monoclinic ZrO₂, yttrium-on-zirconium substitution complexed with a gallium-on-zirconium substitution, charge -2, atom: Y with 7 O at 2.17 to 2.41 Å, part of the defect by PBEsol ΔSCF on r2SCAN geometries (remark: such values missed their lab check, which had only other elements) => Y 3d core-level binding energy shift relative to substitutional Y on the Zr site in charge state -1 0.03 eV
ordered Hf₀.₅Zr₀.₅O₂ [Pc], yttrium-on-zirconium substitution complexed with a gallium-on-hafnium substitution, polar orthorhombic phase, Hf and Zr in alternate (001) planes, charge 0, atom: Y with 8 O at 2.17 to 3.00 Å, part of the defect by r2SCAN ΔSCF (remark: such values missed their lab check, which had only other elements) => Y 3d core-level binding energy shift relative to substitutional Y on the Hf site in charge state -1 0.28 eV, initial-state contribution to the Y 3d core-level shift relative to substitutional Y on the Hf site in charge state -1 0.27 eV, core-hole screening contribution to the Y 3d binding-energy shift with respect to substitutional Y_Hf with charge -1 0.01 eV